First-principles data

Q: What does r²SCAN+rVV10 give for the (100) surface of KNa2VO4 in I-42m (14.3 Å film)?
A: The ionisation energy is 6.52 eV.

Task: estimate the GGA-PBEsol result for the (1 1 0) facet of tetragonal SnCdPb₂Te₄ in P4mm (film thickness 6.3 Å).
Answer: ionisation energy 4.26 eV

Task: estimate the HSE result for the (0 1 0) facet of orthorhombic germanium disulphide (GeS₂) in Fdd2 (film thickness 20.7 Å).
Answer: ionisation energy 6.99 eV

Q: What does HISS give for the (100) surface of Cs2MnF2Cl4 in I4/mmm (3.4 Å film)?
A: The ionisation energy is 7.93 eV.

Task: estimate the HSE result for the (112̄0) facet of hexagonal BiCuBa in P6̄m2 (film thickness 6.9 Å).
Answer: ionisation energy 3.44 eV

Q: What does GGA-PBEsol give for a freestanding sheet of HfNAt?
A: The ionisation energy is 5.06 eV.

Q: What does r²SCAN give for the (112̄0) facet of rhombohedral LuLiTe₂ in R3̄m (film thickness 14.7 Å)?
A: The ionisation energy is 5.02 eV.

Q: What does HSE give for the (1 0 0) facet of tetragonal PtTl₂Cl₅Br in I4mm (film thickness 6.9 Å)?
A: The ionisation energy is 7.67 eV.

Task: estimate the r²SCAN+rVV10 result for the (1 0 0) facet of monoclinic SnGe₂ in C2/m (18.9 Å thick hydrogen-passivated film).
Answer: ionisation energy 4.35 eV

Q: What does GGA-PBEsol give for the (1 1 0) facet of orthorhombic ytterbium dibromide (YbBr₂) in Pbcn (film thickness 10.1 Å)?
A: The ionisation energy is 3.56 eV.

Q: What does r²SCAN give for the (1 1 0) facet of tetragonal CdPb₂SSe₂ in I4mm (film thickness 11.9 Å)?
A: The ionisation energy is 4.63 eV.

Q: What does GGA-PBEsol give for the (1 1 0) facet of orthorhombic dipotassium peroxide (KO) in Cmce (film thickness 7.2 Å)?
A: The ionisation energy is 2.36 eV.

Q: What does DFT-LDA give for a freestanding sheet of rhombohedral HfNa₂I₆ in R3̄ (1-layer slab)?
A: The ionisation energy is 6.71 eV.

Q: What does HSE give for the (1 0 0) facet of monoclinic AuKBr₃ in C2/m (film thickness 16.2 Å)?
A: The ionisation energy is 6.16 eV.

Task: estimate the r²SCAN+D3(BJ) result for a freestanding sheet of trigonal Nb₃SBr₇ in P3m1 (3-layer slab) (remark: doubtful).
Answer: ionisation energy 6.15 eV

Q: What does GGA-PBEsol give for the (112̄0) facet of rhombohedral Pb₄MgS₂Se₃ in R3m (film thickness 8.3 Å) (remark: doubtful: the cells may differ in a second way, such as a distortion that only some of them made, so their differences needn't come from the stated change)?
A: The ionisation energy is 4.86 eV.